DFT results

| formula | space group | system | method | remark | result |
|---|---|---|---|---|---|
| vapor-phase conversion of ZrH2F2 and AlH3 into ZrH3F and AlH2F by exchange of ligands | - | - | collision-limit rate theory on PW6B95-D3(BJ)//ωB97X-D3(BJ) | not checked against measurements; no saddle was found, and the real rate may be far lower; the pair may be trapped as a complex | upper bound on log10 k_HPL at 100 °C (k in cm³/molecule/s) -16.5; upper bound on log10 k_HPL at 200 °C (k in cm³/molecule/s) -14.9; upper bound on log10 k_HPL at 300 °C (k in cm³/molecule/s) -13.8; upper bound on log10 k_HPL at 400 °C (k in cm³/molecule/s) -13.1 |
| (0001)-oriented beta-Si3N4 with surface concentrations of 6.0 OH/nm2 and 6.0 NH/nm2 | - | reaction O-H* + InMe3 → O-InMe2* + CH4 (first ligand exchange), slab area 1.50 nm² per cell | r2SCAN+rVV10 | charges from the smooth valence density | QTAIM charge on the reacting O atom at the transition state -1.50 e; QTAIM charge on the reacting H atom at the transition state 0.53 e; QTAIM charge on the reacting In atom at the transition state 1.29 e; QTAIM charge on the reacting C atom at the transition state -0.44 e |
| 4H-CSi | - | C on the Si site next to Si on the C site, 4H polytype, charge +1, spin 1/2, on the hexagonal site of C and the quasi-cubic site of Si, about Cs symmetry, nucleus: C with 3 C at 1.64 to 1.65 Å and 1 Si at 1.84 Å, part of the defect, 1.84 Å from the atom with the most spin | HSE06 | - | isotropic HFCC for ¹³C -5.34 MHz; dipolar ¹³C hyperfine coupling constant T (A∥ = a_iso + 2T) 0.76 MHz; Voronoi atomic spin population ρ 0.000 electrons; PAW-sphere s spin population of the atom -0.001 electrons; Np↑ − Np↓ in the atom's PAW sphere -0.002 electrons |
| one Cl atom replacing one O atom in amorphous In-Ga-Zn oxide (In:Ga:Zn atomic ratio 1:2:1) | - | O site, original bond lengths 1.85 Å (Ga), 1.94 Å (Zn), 2.27 Å (In) | DD-PBE0 | a learned potential made the glass; not checked against measurements; one site in one model | Fermi level, counted upwards from the conduction band minimum, at which the ion takes two electrons and parts into a neutral O vacancy and a distant ion (charge +1) -0.17 eV |
| gas-phase ligand exchange Hf(N(CH3)2)3Cp + Zn(C2H5)2 → Hf(N(CH3)2)2(C2H5)Cp + Zn(N(CH3)2)(C2H5) | - | - | ωB97M-V//ωB97X-D3(BJ) | not checked against measurements | enthalpy change of the reaction at 298 K 65.1 kJ mol⁻¹; ΔG_rxn (100 °C, 1 bar) 62.7 kJ mol⁻¹; ΔG_rxn (200 °C, 1 bar) 61.9 kJ mol⁻¹; ΔG_rxn (300 °C, 1 bar) 61.1 kJ mol⁻¹; ΔG_rxn (400 °C, 1 bar) 60.3 kJ mol⁻¹ |
| I/Cu(111) at a coverage of 1.5 atoms/nm² | - | recoil ejection of CuI from the surface, kick along the outward normal to the group CuI as a whole with ligands that it shared with its neighbours, which has 9 Cu-Cu and 2 I-Cu bonds to the surface and whose Cu lies 2.22 Å below the highest atom, 0.66 nm² cell at 0 K | r2SCAN | - | mean length of its Cu-Cu bonds to the surface before the kick 2.53 Å; average I-Cu bond length to the surface before the kick 2.67 Å; Cu-I bond length within the group before the kick 2.67 Å; pre-recoil total Bader charge of the fragment -0.24 e; q_Bader of the kicked Cu (before the kick) 0.06 e; mean Bader charge ⟨q_Cu⟩ of its bonding partners before the recoil 0.01 e |
| Be-doped InSb (F-43m, 4.5×10²⁰ cm⁻³, 3.12% of In sites substituted) | - | ordered doping with neutral centers, lattice parameters constrained to undoped r2SCAN+rVV10 values, excluding spin-orbit coupling | TASK on r2SCAN geometries | not checked against measurements | band velocity at the Fermi surface normalized to the undoped band's (corrected for the dopant array's band folding) 0.98; band-unfolding weight on the Fermi surface 98 %; proportion of the band's wavefunction weight on Be sites at E = EF 0.3 %; percentage contribution of the replaced atom to the undoped band at the Fermi level 0.6 % |
| dissociation of adsorbed C2H4 into 2 adsorbed CH2 on the Al-terminated NiAl(100) surface | - | - | r2SCAN+rVV10//rev-vdW-DF2 | the same calculation in rev-vdW-DF2 missed its lab check | forward barrier Ea,fwd, referenced to the adsorbed reactant 1.65 eV; apparent activation barrier, referenced to the gas-phase reactant -0.27 eV |
| HfSi2 | Cmcm | free-standing 0.58 nm diameter [100] nanowire, 6 atoms per repeat, as Hf2Si4 | RPBE on rescaled r2SCAN geometries | this method missed its lab check on elements' work functions | work function 3.78 eV |
| diamond cubic Si | - | substitutional S atom next to a substitutional Sb atom, N↑ − N↓ equivalent to 0 μB at q = +1 and 1 μB at q = 0 | r2SCAN | it has rearranged away from the named sites; depends on the cell's size; such values missed their lab check | Franck–Condon relaxation energy in charge state +1 after a vertical transition from charge state 0 0.03 eV; Huang-Rhys parameter for charge state +1, from the relaxed geometry of charge state 0 0.92; effective phonon energy ħΩ in charge state +1, along the +1/0 configuration coordinate 29 meV; Franck–Condon relaxation energy in charge state 0 after a vertical transition from charge state +1 0.02 eV; Huang-Rhys parameter for charge state 0, from the relaxed geometry of charge state +1 0.85; effective phonon energy ħΩ in charge state 0, along the +1/0 configuration coordinate 28 meV |
| BN | F-43m | recoiling N atom, bonded to 4 B, 184-atom cell at 0 K, kicked along [0.32 -0.48 1], 26° from pointing at a bonded neighbour, on a line that passes 0.6 Å from the N atom 4.4 Å ahead, one trajectory after a recoil of 56.3 eV | r2SCAN molecular dynamics | - | number of boron vacancies remaining 0.00; number of nitrogen vacancies remaining 1; number of displaced atoms remaining (interstitial, off-site or antisite) 2; number of same-species replacements 0.00; final PKA displacement 3.0 Å |
| solid C7H20BNOSi (SMILES [BH3-][N+]1([Si](C)(C)C)CCOCC1) | - | molecular crystal, space group P21/c, Z = 4 in the primitive cell | rev-vdW-DF2 | this method missed its lab check on differences between like compounds | ZPE(gas) − ZPE(crystal) -4.0 kJ mol⁻¹ |